Compound & Symmetry & Case & Functional & Remark & Result \\
\hline
gaseous NiCl2⁺ & - & doublet, cation of: nickel dichloride & ωB97X-D3(BJ) & a ground state's spin is unsure & ZPVE 0.059 eV \\
O vacancy with 2 added F atoms near the amorphous Al$_2$O$_3$/amorphous In$_3$GaZn$_2$O$_8$ interface & - & 0.4 Å into the a-In$_3$GaZn$_2$O$_8$ from interface 1 & HISS & one site in one model; a lower structure may be missing; not checked against measurements & reaction energy of passivation with F$_2$ as the atomic reservoir, E$_F$ at midgap of amorphous In$_3$GaZn$_2$O$_8$ (negative if exothermic) -4.95 eV; passivation reaction energy (negative if exothermic) from 2 HF, releasing H$_2$, Fermi level at mid-gap of amorphous In$_3$GaZn$_2$O$_8$ 1.13 eV \\
tetragonal (P42/nmc) Hf0.5Zr0.5O2 with Gd on 6.25% of the cation sites and compensating vacancies on 1.56% of the O sites & - & clamped to the polar phase's (111) plane at -1% biaxial strain, in its own lowest orientation, one quasi-random Hf15Zr15Gd2O63 cell & r2SCAN+rVV10 & - & ECN(Gd) 7.9; average bond length of Gd 2.352 Å; ECN(Hf) 6.5; average bond length of Hf 2.124 Å; ECN(Zr) 6.8; average bond length of Zr 2.157 Å \\
α-Al2O3 & R-3c & P on Al's site, in its lowest form at each charge & r2SCAN & not checked against measurements & lowest eigenvalue of the elastic dipole tensor in charge state 0 (positive for lattice expansion) 8.3 eV; P$_2$ (q = 0), elastic dipole tensor eigenvalue with P$_1$ ≤ P$_2$ ≤ P$_3$ (positive for expansion) 8.3 eV; P$_1$ in the 0 charge state (elastic dipole principal values ordered P$_1$ ≥ P$_2$ ≥ P$_3$, positive for dilatation of the crystal) 18.5 eV \\
Al-doped polar orthorhombic Hf$_{0.5}$Zr$_{0.5}$O$_2$ (Pca2₁) with Al on 6.25% of cation sites and charge-compensating vacancies on 1.56% of O sites & - & 0% biaxial strain relative to the polar phase's (001) plane, lowest-energy orientation for this phase, one Hf$_{15}$Zr$_{15}$Al$_2$O$_{63}$ SQS cell & HSE06 on r2SCAN+rVV10 geometries & not checked against measurements & film energy relative to the polar orthorhombic phase (Pca2_1) film 0.0 meV per formula unit \\
gaseous ZrCl4(CO)⁺ & - & doublet, cation of: carbonyltetrachlorozirconium & ωB97X-D3(BJ) & - & ZPVE 0.340 eV; min. harmonic vib. freq. 42 cm^-1; largest harmonic wavenumber 2359 cm^-1 \\
titanium trialuminide & I4/mmm & vacancies created by randomly removing Al atoms, 3.1 point defects per 100 sites of the D0₂₂ lattice, corresponding to 4% of the aluminum sites & PBEsol & - & atomic RMSD from ideal lattice sites 0.03 Å; largest principal strain against the perfect crystal at equal volume (in any cell, uncertain by up to 2 points) 0.1 % \\
NH$_3$-assisted Al-O hydrolysis step in aqueous etching of Al$_2$O$_3$ (modeled by the Al(OH)$_2$(H$_2$O)-OAl(OH)$_2$(H$_2$O) cluster) & - & 3 extra explicit H2O, [etchant] = 1 M, hydrolysis pathway & r2SCAN-D4/SMD//B3LYP-D4 & this method missed its lab check; includes the metal's uptake of water; the metal may hold too few waters; forms with a further bridge, which can be much lower, were left out & complexation free energy at 25 °C (reactant complex minus separated reactants) -45.7 kJ/mol; relative Gibbs free energy of the Al–O cleavage TS at 25 °C (separated reactants = 0) -7.3 kJ/mol; G(product complex) − G(separated reactants) at 25 °C -30.0 kJ/mol \\
gas-phase dissociative ionization e⁻ + BuPO3H2 → nBu + PO(OH)2⁺ + 2 e⁻ & - & parent molecule: butylphosphonic acid & CCSD(T)//ωB97X-D3(BJ) & not checked against measurements & 0 K thermochemical limit for the reaction 12.01 eV \\
clean W(110) & - & reaction [C2H3O2]* + Mo(MeCp)(CO)2(NO) → [C2H3O2]Mo(MeCp)(CO)(NO)* + CO (Mo(MeCp)(CO)2(NO) = dicarbonyl(methylcyclopentadienyl)(nitrosyl)molybdenum) at a full inhibitor layer of acetic acid (bound by AcOH → C2H3O2* + ½ H2; 7.4 per nm²), 1.48 nm² periodic slab model & r2SCAN+rVV10 & an unconfirmed saddle & d(Mo–O) of the reacting pair at the TS 2.26 Å; d(Mo–C) of the reacting pair at the TS 2.32 Å \\
Si$_{0.5}$Ge$_{0.5}$(100)-2×1 capped with one H per dimer atom & - & etch step (*Ge)(*Si)SiF2 + HF(g) + H2O(g) → (*Si)SiF3 + *GeH + H2O(g) (HF breaking the Si-Ge back bond, with H2O as the proton's relay; once the site has reacted with 1 HF), site where one silicon atom initially binds F, F, Si and Ge at 1.60, 1.60, 2.35 and 2.38 Å respectively, in-plane cell area 1.22 nm² & ωB97M-V//r2SCAN+rVV10 & not checked against measurements; one random arrangement of the alloy & E$_{coads}$ of both molecules before reaction (negative if bound) -0.78 eV; reaction energy at infinite separation of both reactants and products -1.13 eV; reaction energy from the separated reactants to the adsorbed products, before desorption -1.18 eV; E$_{des}$(product) 0.05 eV \\
third transition state in the aqueous cleavage of the Sn-O bond of Sn(OH)3-OSi(OH)3 (a cluster model of a silicate of Sn) by F⁻ & - & 3 further explicit waters, etchant at 1 mol/L, a path on which the metal first binds the new group; at this point: Sn-O breaks & ωB97M-V/SMD//B3LYP-D4 & - & Wiberg bond index of the Sn–O bond to the leaving group 0.04; IAO-derived charge of the tin center 2.00 e; IAO partial charge of the leaving oxygen atom -0.93 e \\
H/GaN(0001), with the reaction site excluded from the H coverage & - & reaction NH3(g) + C2H5* → NH2* + C2H6(g) (exchange with a surface group; the molecule's H atom bonds to the surface group's C atom, and the rest of the molecule stays on the surface) at a surface Ga atom, H adatoms at 0.75 per surface atom, one of them on an adjacent Ga, 1.05 nm² cell & transition-state theory on HSE06-D3(BJ)//r2SCAN+rVV10 & not checked against measurements & log10 r (r in s⁻¹ per free site), from the gas phase at 1 Torr and 700 °C 2.1; log10 r (r in s⁻¹ per free site), from the gas phase at 1 Torr and 900 °C 2.2; log10 r (r in s⁻¹ per free site), from the gas phase at 1 Torr and 1100 °C 2.3; log10 of the rate constant in s⁻¹ from the adsorbed state at 700 °C 3.2; log10 of the rate constant in s⁻¹ from the adsorbed state at 900 °C 4.8; log10 of the rate constant in s⁻¹ from the adsorbed state at 1100 °C 5.9 \\
a 6-atom Mo cluster on hydroxylated monoclinic HfO2(-111), with 2.3 terminal OH and 2.3 bridging OH per nm² & - & lowest flat-lying form & r2SCAN+rVV10 & the flat form isn't level & shortest Mo-Mo internuclear distance in the cluster 2.15 Å; nearest-neighbor distance to a surface O atom 2.05 Å; net atomic charge summed over the cluster, Bader method 0.82 e; sum of the Hirshfeld spin moments of the cluster atoms 0.1 μB; adhesion energy from a single-point free-cluster reference at the supported geometry (positive if bound) 6.04 eV \\
reaction Ru(CH2CHCHCH2)(PhEt)* → Ru(CH2CHCHCH2)* + PhEt* on Ru(0001) precovered with 1.3 PhEt per nm² & - & 1.59 nm² cell, PhEt: ethylbenzene & RPBE//rev-vdW-DF2 & an earlier saddle may be higher; the reactant is unbound in this method, so this means little & intrinsic activation energy of the surface step, from the adsorbed reactant 0.06 eV \\
isolated Bi atom on substrate-free 1H-NbS$_2$ single layer with a through-thickness S divacancy, one S atom missing from each face at the same lateral site & - & where the atom settles on the sheet & rev-vdW-DF2 & - & Bi Bader charge 0.40 e; Hirshfeld spin population of Bi, N↑ − N↓ 0.00 μB; total spin magnetic moment 0 μB; shortest Bi-Nb distance 2.99 Å \\
boron carbide & Cm & Fe in an interstitial position (Fe$_\text{i}$) & HSE06 & a lower state may be missing; this method missed its lab check & maximum stable charge state 2 e \\
atomic Cl adsorbed on bare IrO2(110) & - & coverage 0.83 per nm² & vdW-DF2 & the thin slab distorts & shortest bond length between an Cl atom of the adsorbate and an Ir atom of the surface 2.33 Å \\
Y-doped polar orthorhombic Hf$_{0.5}$Zr$_{0.5}$O$_2$ (Pca2₁) with Y on 6.25% of cation sites and charge-compensating vacancies on 1.56% of O sites & - & -2% biaxial strain relative to the polar phase's (111) plane, lowest-energy orientation for this phase, one Hf$_{15}$Zr$_{15}$Y$_2$O$_{63}$ SQS cell & HSE06 on r2SCAN+rVV10 geometries & not checked against measurements & film energy relative to the polar orthorhombic phase (Pca2_1) film -0.7 meV per formula unit \\
gaseous Cu(hfac)(vtms) & - & hfac: hexafluoroacetylacetonato, vtms: vinyltrimethylsilane & PBE0-D3(BJ) & - & permanent dipole moment 3.47 D; E(HOMO) -7.38 eV; theoretical HOMO-LUMO energy gap 4.94 eV; zero-point vibrational correction 584.6 kJ/mol; entropy at 298 K and standard pressure 683 J/(mol K); harmonic frequency of the mode with the highest IR intensity 1236 cm^-1 \\
an isolated pair of neutral K and W atoms & - & lowest electronic state found, head-on collision, by centre-of-mass energy & scalar-relativistic MP2 & not checked against measurements & apsis of the collision at 300 eV 0.840 Å; apsis of the collision at 1000 eV 0.605 Å \\
amorphous InGaZnO_x (In/Ga/Zn molar ratio 1/1/2) & - & O atom (bonded to 2 In and 2 Zn; 3.20 Å from the defect) at an O vacancy holding two H (charge +2; as one H on metal and a hydroxyl; the missing O was bonded to 2 In and 2 Zn; nearest metals In at 2.0 Å, Zn at 2.5 Å, In at 2.8 Å, Zn at 3.1 Å and Zn at 3.5 Å) & HSE06 on r2SCAN geometries & such values missed their lab check; a learned potential made the glass; the sign means little, as η is near 1 & C_Q(¹⁷O) -1.00 MHz \\
Mg-doped polar orthorhombic HfO$_2$ (Pca2₁) with Mg on 3.12% of cation sites and charge-compensating vacancies on 1.56% of O sites & - & (001) thin film under +2% biaxial strain, one quasirandom Hf$_{31}$MgO$_{63}$ supercell & LDA & not checked against measurements & a 5.277 Å; lattice constant b 5.075 Å; c 4.946 Å \\
gas-phase reaction SiH3OCH3 → SiHOCH3 + H2 & - & - & PBE0-D3(BJ) & - & modulus of the imaginary harmonic frequency of the transition structure 1217 cm^-1; shortest Si-H distance in the transition state (breaking bond) 1.514 Å; longest Si-H distance in the transition state (breaking bond) 1.688 Å; d(H–H) at the saddle point for the bond being formed 1.207 Å \\
quartz (silicon dioxide) & P3$_2$21 & Si-site vacancy complexed with Si-site P (V$_\text{Si}$–P$_\text{Si}$), charge 0, spin 1/2, about C1 symmetry, nucleus: O with 1 O at 1.33 Å, part of the defect and with the most spin & r2SCAN on HSE06 geometries & in a test radical the isotropic part was over 25% off the all-electron value & isotropic part of the ¹⁷O hyperfine tensor -86.8 MHz; ¹⁷O axial hyperfine parameter b with A∥ = a + 2b -121 MHz \\
aqueous cleavage of the Ge-Ge bond of GeH2(GeH3)-GeH3 (a cluster model of germanium) by HO2⁻ (keeping its O-O bond) & - & 1 M etchant, 3 more waters treated explicitly, associative channel, distinct from the lowest-lying path found & PBE0-D3(BJ)/SMD//B3LYP-D4 & this method missed its lab check; rough, as a constrained structure stands in for a saddle; ωB97M-V's barriers for Ge and SiGe are far above those from measured etch rates & ΔG‡(25 °C, largest rise from reactants or any earlier minimum) 106.9 kJ/mol \\
antipolar orthorhombic (Pbca) Hf0.5Zr0.5O2 with Mo on 12.5% of the cation sites and compensating vacancies on 6.25% of the cation sites & - & stress-free, one quasi-random Zr14Hf12Mo4O64 cell & PBEsol & not checked against measurements & min(a$_{pc}$, b$_{pc}$, c$_{pc}$) 4.980 Å; middle pseudocubic lattice parameter 5.044 Å; maximum pseudocubic lattice parameter 5.224 Å \\
I in place of one Ni atom in the top plane of the ferromagnetic Ni(111) surface & - & optimized geometry has I off its nominal site & rev-vdW-DF2 & - & perpendicular height of iodine measured from the outermost atoms of the clean surface 1.28 Å; deviation of the iodine atom from the regular lattice position 1.28 Å; minimum I–Ni interatomic distance 2.78 Å; Bader charge of the iodine atom -0.14 e; change in the slab's magnetic moment -0.8 μB; maximum host-atom displacement 0.02 Å \\
gas-phase reaction SeHEt → Se + C2H6 & - & - & ωB97M-V//PBE0-D3(BJ) & not checked against measurements & reaction enthalpy at 298 K 147.2 kJ/mol; ΔG$_{rxn}$ at 298 K and 1 bar 117 kJ/mol; ΔG$_{rxn}$ at 500 K and 1 bar 97 kJ/mol; ΔG$_{rxn}$ at 700 K and 1 bar 78 kJ/mol \\
gas-phase reaction SO2Cl2 → SO2Cl + Cl & - & - & ωB97M(2)//PBE0-D3(BJ) & not checked against measurements & bond dissociation energy at 298 K (as an enthalpy) 249.0 kJ/mol \\
the gas-phase reaction Ga(OEt)3 → GaH(OEt)2 + MeCHO & - & - & ωB97M(2)//PBE0-D3(BJ) & not checked against measurements & reaction enthalpy at 298 K 102.8 kJ/mol \\
molybdenum disilicide & I4/mmm & glide by [100] on the (010) slip plane, glide plane in the 1.60 Å interlayer gap & PBEsol on r2SCAN geometries & not checked against measurements & unstable stacking fault energy γ$_{usf}$ with in-plane relaxation also allowed 2350 mJ/m² \\